## CO₂ on amorphous Al₂O₃ bearing 7.2 nm⁻² F, molecular adsorption, coverage 0.90 nm⁻²
r2SCAN+rVV10 results
remark: one small patch, and a learned potential made the glass; the surface is metastable, as it has a lower form
shortest O_ads–Al_surf bond distance: 2.10 Å
maximum change in C–O bond length upon adsorption: 0.017 Å